Simulation summary

(010)-oriented double perovskite OsFeCa₂O₆ surface, film thickness 11.0 Å; HISS (remark: doubtful: the run may have ended in a false, metastable or unconverged electronic or spin state); net magnetization: 0.6 μB per atom
(010)-oriented ZnBeTe₂ surface in Pmc2₁, no. 26, film thickness 7.1 Å; mTASK; calculated minimum direct energy gap: 3.372 eV
FeCo9 in P-6m2; GGA-PBEsol; C13: 117.5 GPa; C33: 440.1 GPa; C44: 86.38 GPa; maximum local spin moment: 2.194 Bohr magnetons; ν (Hill average): 0.305
Co2PtTe6 in P-31m, (10-10) surface, 11.6 Å film; r²SCAN; D(E) averaged from about 0.2 eV below to about 0.2 eV above E_F: 0.556 states/eV per atom